Formula	Space group	Case	Method	Remark	Result
Si(111) with one OH on each top-layer Si atom	-	one impact of a neutral 25 eV Ar atom, incident along the normal, aimed at a point 0.1 Å from the highest Si atom, on a line that passes 0.70 Å from H 2.1 Å above the top and 0.18 Å from O 1.7 Å above the top, slab at 0 K, at the moment of the greatest force on the projectile	r2SCAN+rVV10 on r2SCAN geometries	not checked against measurements; one trajectory, not a mean	potential energy (relative to the slab at rest and the projectile far away) 10.90 eV
Co(tmeda)(CH3)Cl* + H* → Co(tmeda)Cl* + CH4* on the Co(0001) surface	-	tmeda: tetramethylethylenediamine	harmonic transition-state theory on RPBE//rev-vdW-DF2	a pose with a barely broken bond is lower; the barrier may be far too high, as the path may not begin at the reactant's lowest pose; only an estimate, as no saddle converged; further bonds break past the saddle	log10 of the backward rate constant in s⁻¹ (300 °C, per site at unit coverages) -12.6
Ge4Se3S	P-1	Rh substitutional on Ge (RhGe), an ordered alloy, on the 2i site with 1 S + 2 Se neighbours at a mean 2.53 Å	HSE	-	highest stable charge 1 e
BiSbTe3	P2/m	interstitial B atom (B(i)), an ordered alloy	DD-RSH-CAM	a lower state may be missing; a further charge may be stable; this method missed its lab check	lowest stable charge 0.00 e
amorphous SiO2 surface carrying 4.1 × 10¹⁴ OH/cm²	-	band of the antisymmetric C-H stretch of CH3 bonded to N (the 3rd highest in wavenumber of 3 such; one mode per cell) at the reacting site before the step O-H* + (O)2Hf(NEtMe)2* → (O)3Hf(NEtMe)* + HNEtMe (earlier: Hf(NEtMe)4 binds at O-H and loses NEtMe as HNEtMe, then the grafted group loses NEtMe as HNEtMe to another O-H), 1.5 nm² cell	r2SCAN+rVV10	such values missed their lab check in r2SCAN+rVV10; one small patch, and a learned potential made the glass	harmonic wavenumber 2991 cm-1; anharmonic wavenumber (Morse estimate) 2854 cm-1; harmonic wavenumber with D in place of H 2216 cm-1
reaction 4 W(s) + Zn(C2H5)2(g) → 4 WC(s) + Zn(s) + 5 H2(g)	-	-	RPBE//rev-vdW-DF2	this method missed its lab check, putting depositions too far uphill	electronic reaction energy 0.39 eV; reaction free energy with each gas at 1 bar (200 °C) -2.46 eV; reaction free energy with each gas at 1 bar (300 °C) -2.83 eV; reaction free energy with each gas at 1 bar (400 °C) -3.22 eV
β-Ga2O3	C2/m	Be on Ga's site next to S on O's site, charge +1, at a 4-fold site of Ga and a 3-fold site of O, C1 symmetry, local vibrational mode: the only one	RPBE at r2SCAN's lattice	its lab check passed, but had no case like this; may lie within the host's longitudinal optical band	harmonic wavenumber 860 cm-1
(Sc, Li)-codoped rock-salt MgO (1 Sc and 1 Li replacing Mg, 16 formula units)	-	lowest arrangement found, stress-free, space group I4/mmm, pseudocubic axes a ≤ b ≤ c	LDA	not checked against measurements	lattice constant a 4.172 Å; lattice constant b 4.172 Å; lattice constant c 4.180 Å; volume per formula unit 18.19 Å³
the reaction MoOCl3* → MoOCl2* + Cl* on Si-terminated Mo3Si(110) precovered with 17.7 Si per nm²	-	1.35 nm² cell	r2SCAN+rVV10//rev-vdW-DF2	the same calculation in rev-vdW-DF2 missed its lab check on clean surfaces' barriers; the surface itself rearranges; an adsorbed state may be short-lived; the layer rearranges into a higher form than its reference, and a lower one may exist; the search may have missed a lower arrangement of the layer; only an estimate, as no saddle converged; the top lies below the separated reactants or products	activation barrier from the adsorbed reactant -0.07 eV
4H-SiC	P63mc	Si on C's site next to vanadium (V, which isn't a vacancy) on Si's site, 4H polytype, charge +3, Cs symmetry, local vibrational mode: the 3rd highest of 4, mostly of atoms other than the defect's Si, in a phonon gap	HSE06 at r2SCAN's lattice	its lab check passed, but had no case like this	harmonic wavenumber 701 cm-1
Hf(NMe2)4 adsorbed on fluorinated rutile SnO2(110), with 4.7 terminal F and 4.7 bridging F per nm²	-	coverage 0.78 per nm², reacted: its Hf on 2 F, rearranged, and in the adsorbate 1 N-N bond formed	RPBE-D3//r2SCAN+rVV10	not checked against measurements; electrons probably enter the slab's conduction band, so it's sensitive to the cell and method; depends on the slab's thickness; other products may be lower	reactive adsorption energy from the gas (negative if exothermic) -3.53 eV
transition state of the gas-phase protolysis WH2Cp2 + HN(CH3)2 → WH(N(CH3)2)Cp2 + H2	-	singlet path	ωB97X-D3(BJ)	-	W-H distance (breaking bond) 2.52 Å; W-H Mayer bond order (breaking bond) 0.59; H-N distance (breaking bond) 1.09 Å; H-N Mayer bond order (breaking bond) 0.72; W-N distance (forming bond) 2.25 Å; W-N Mayer bond order (forming bond) 0.43
one B atom on free-standing monolayer h-BN with a 21.8° tilt boundary of pentagons and heptagons, with B-B bonds	-	the relaxed defect's two sides differ, and one is called the upper, where it lands from below	rev-vdW-DF2 on r2SCAN+rVV10 geometries	bonds of the sheet break open	net spin moment 1 μB
amorphous 1:4:1 indium-gallium-zinc oxide	-	Ga atom (bonded to 4 O; 3.40 Å from the defect) at an O vacancy holding one H (charge -1; as H on metal; the missing O was bonded to 2 Ga and 1 Zn; nearest metals Ga at 1.5 Å, Ga at 1.5 Å, Zn at 2.1 Å, Zn at 3.5 Å and Zn at 3.6 Å)	r²SCAN	not checked against measurements; a learned potential made the glass; metals trap two of the electrons, and in HSE06 such forms are almost never as stable as charge +1; without the cell's charged background, about 0.2 eV higher per unit of positive charge; with the core hole its sign may differ	initial-state Ga 1s binding-energy shift (relative to its element's mean in the defect-free film) -0.25 eV; initial-state Ga 1s binding-energy shift (relative to the same atom without the defect) 0.04 eV
cubic diamond (C)	-	interstitial As atom (As(i)), charge +2, 1 unpaired electron	HSE06 (partly with r2SCAN force constants) + T-matrix	not checked against measurements; leaves out scattering by the defect's spin or reorientation; from a small supercell, whose images affect the defect strongly	lowest resonant phonon-scattering frequency (sharp or broad, from the scattering phase shifts) 6.5 THz
O diffusion along the bcc W Σ3[1-10](111) STGB	-	-	RPBE	the same calculation in r2SCAN missed its lab check	segregation energy from its most stable site in bulk W (negative if bound) -3.35 eV